Calculated properties

r²SCAN gives Cu3MoO3 (Cmmm) a net magnetization of 0.00 μB per atom.
r²SCAN predicts that Y2PtAs2 (P63/mmc) has an elastic shear modulus of 48 GPa and a Young's modulus (Y) of 125 GPa.
r2SCAN+U gives Ni2Ga2O5 (C2) a mean atomic volume of 9.9 Å³ per atom.
r2SCANh predicts that NaTa3O6 (Immm) has a mean atomic volume of 11.8 Å³ per atom.
r2SCAN+U gives InCrO2 (R-3m) a maximum atomic magnetic moment μ_max of 2.44 Bohr magnetons, a magnetization of 0.00 T, a Fermi-level spin polarization magnitude of 0.00 % and a min(E_non-FM) − EFM of -7.1 meV per magnetic atom.
r2SCAN+U gives CrP2O7 (P21) a maximum atomic magnetic moment μ_max of 1.76 Bohr magnetons, a magnetization of 0.19 T and a min(E_non-FM) − EFM of 4 meV per magnetic atom.
r²SCAN predicts that RaBa2HfO5 (P4mm) has a heat of formation of -3.21 eV per atom.
G₀W₀@r2SCAN, before the exciton gives Si2O3F2 (P321) a one-shot GW bandgap before subtracting the exciton binding energy of 10.82 eV.
r²SCAN gives Ni3Ga2Ge (P63/mmc) a theoretical density of 7.77 g/cm^3, an E_hull (compound itself excluded from the hull) of -11 meV per atom, a cohesive energy of 4.29 eV per atom and a Fermi-level density of states of 0.50 per eV per atom.
r²SCAN gives Ru4Nb13O44 (I-4) a mean atomic volume of 13.5 Å³ per atom.
r2SCAN+rVV10 predicts that CdZn2Be2Te5 (C2) has a heat of formation of -0.49 eV per atom.
r2SCAN+rVV10 gives TiRu2P3 (P21/m) a mean atomic volume of 14.1 Å³ per atom.